Task: estimate the DFT (PBEsol) result for WCo7 in Fm-3m.
Answer: unit cell dimension a 7.032 Å, density ρ 11.39 g/cm³, mean distance to the closest neighbouring atom 2.486 Å, d_min(W–first shell) 2.486 Å and d_max from W to its first coordination shell 2.486 Å

Q: What does LDA (VWN) give for TiIr2Al in Fm-3m?
A: The DOS near EF (about ±0.2 eV) is 1.234 states/eV per atom and the mean carrier speed at the Fermi energy is 2.108 10⁵ m/s.

Q: What does r²SCAN+D3(BJ)-ATM give for KRuO3 in P21/c (+0.5% biaxial strain in the (001) plane)?
A: The highest spin magnetic moment among all atomic sites is 0.483 μB.

Q: What does DFT (PBEsol) give for Al5AsSb4 in I-4?
A: The transverse sound velocity vt of the polycrystalline aggregate is 2.713 km s⁻¹ and the Debye characteristic temperature from elastic data is 296.4 K.

Task: estimate the SevenNet-l3i5 (machine-learned potential) result for FeCo2S4 in C2/m.
Answer: bulk elastic modulus 69 GPa

Task: estimate the MS0 result for Zr2TiCrS8 in P-3m1 (using the Zr2TiTaS8 cell parameters).
Answer: DOS near EF (about ±0.4 eV) 0.202 states/eV per atom, spin polarisation near the Fermi level 54.41 % and highest spin magnetic moment among all atomic sites 2.784 μB

Q: What does PET-MAD-S 1.6 (machine-learned potential) give for NaLa2TlSe3S in C2/m (C2/m-type order, 42% pairs of dissimilar atoms)?
A: The volume is 30.1 Å³/atom.

Task: estimate the DFT (PBEsol) result for FeRh2Al4 in I4/mmm.
Answer: elastic constant C33 264.4 GPa, elastic constant C44 108.6 GPa, isotropic Poisson ratio (VRH) 0.266, longitudinal sound velocity vl (polycrystalline) 6.891 km s⁻¹, transverse sound velocity vt of the polycrystalline aggregate 3.889 km s⁻¹ and Debye characteristic temperature from elastic data 533.8 K

Task: estimate the r2SCAN meta-GGA result for ordered Si2.5Ge1.5C in R3m.
Answer: DOS near EF (about ±0.2 eV) 0.108 states/eV per atom

Q: What does rVV10 give for C10Br8 in P2_1/c?
A: The theoretical minimum direct band gap is 1.731 eV.

Q: What does r²SCAN+D3(BJ) give for C23H11F5O2S2 in P-1 (under 1.5 GPa pressure) (remark: doubtful: the cell isn't fully relaxed)?
A: The lowest q = 0 optical phonon frequency ν_opt (minus sign if imaginary) is 36.09 cm⁻¹.

Task: estimate the HSE06+D3 result for Sn3Pt2S7Se3 in P3m1.
Answer: theoretical energy gap 1.12 eV

Task: estimate the MACE-MPA-0 (machine-learned potential) result for W2Ta3Ni in Cm (remark: without LO-TO splitting).
Answer: highest phonon wavenumber at q = 0 (without LO–TO splitting) 153 cm⁻¹

Q: What does SG4 give for In5BAs4Sb2 in P3m1?
A: The volume is 27.7 Å³/atom.

Q: What does PET-MAD-S 1.6 (machine-learned potential) give for V2GaC in R-3m?
A: The volume is 11.9 Å³/atom.

Task: estimate the r2SCAN meta-GGA result for Fr2PtF5 in P4/mmm.
Answer: density ρ 6.522 g/cm³, mean distance to the closest neighbouring atom 2.326 Å, unit cell dimension a 6.486 Å, lattice constant c 4.455 Å and average of the 6 shortest interatomic distances from the Pt site 2.070 Å